First-principles data

1. Cd1 Cu1 [#123]: GGA-PBEsol electronic DOS in a window of about ±0.2 eV centered on the Fermi energy 0.254 states/eV per atom, avg. Fermi velocity vF 13.78 10⁵ m/s
2. Fe5 Ge1 [#164]: PET-OMat-S (machine-learned potential) bulk modulus 139 GPa